First-principles data

With rev-vdW-DF2, we obtain for the surface reaction of adsorbed ZrBr₂ with adsorbed H, giving adsorbed ZrBr and HBr, on the Al-terminated (110) face of D0₂₃-type ZrAl₃ a Zr-Br distance in the transition state (breaking bond) of 4.26 Å, a Br-H distance in the transition state (forming bond) of 1.48 Å, a magnitude of the transition state's imaginary frequency (rigid slab) of 15 cm-1, a net Bader charge on the adsorbate in the transition state of 0.38 e and a zero-point correction to the forward barrier of -0.01 eV.